DFT results

HSE06 predicts that Mn2IrRu2PtAl2 (space group P-4m2) (on the lattice of Mn2IrCo2PtAl2) has a net moment of 0.95 μB/atom.

r²SCAN+rVV10 gives monoclinic TaMnSe₅ (space group P2₁/m) (remark: not the ground state) a net moment of 0.55 μB/atom.

PBEsol predicts that triclinic Mg₂MnN₃ (space group P-1) (-3% uniaxial strain along [001], other dimensions held) has a net moment of 0.00 μB/atom.

r²SCAN+rVV10 predicts that CuP2CrSe6 (space group C2) has a net moment of 0.30 μB/atom.

MS-B86bl gives hexagonal Y₃Ni₂MnAl₃ (space group P-62m) (-1.5% biaxial strain in the (0001) plane) a net moment of 0.37 μB/atom.

HISS gives monoclinic MnFe₅CoGe (space group P2/m) (+2% biaxial strain in the (100) plane) a net moment of 2.56 μB/atom.

PBEsol predicts that Eu2Rh2Al8SiGe3 (space group I4mm) (at 8 GPa) has a net moment of 0.85 μB/atom.

r²SCAN gives orthorhombic FeCo₃Ag (space group Cmcm) a net moment of 1.62 μB/atom.